Calculated properties

When diamond NV⁻ (back-site Si, ¹³C abundance 0.5%, ²⁹Si abundance 10%) at strain ε = (+0.1, +0.1, 0)% is calculated with PBE (216 sites) and PyCCE, the ¹³C isotropic hyperfine constant a at the C1 site is 129 MHz, the number of nuclear memories per center is 0.268, the inhomogeneous spin coherence time is 3.81 µs and the T2,echo is 1.93 ms.